| Compound | Symmetry | Case | Functional | Remark | Emission peak if radiative (hole capture at charge +1) [eV] |
|---|---|---|---|---|---|
| cubic scandium sesquioxide | Ia-3, #206 | point defect Ta_Sc, Wyckoff position 24d, coordinated by 6 O at an average distance of 2.12 Å | r²SCAN with HSE06 band edges | a charge may not be stable; such peaks were too low in GaN | 3.67 |